DFT results

[r²SCAN] initially bare monoclinic HfO2(-111), then modified (O replaced by S: 0.8 per nm²), recoil ejection of Hf from the surface, kick along the outward normal to the Hf atom, which has 5 Hf-O and 1 Hf-S bonds to the surface and lies 1.13 Å below the highest atom, 1.31 nm² cell at 0 K (remark: not checked against measurements): frozen-atom removal energy (to take neutral Hf far away with every atom frozen) = 23.47 eV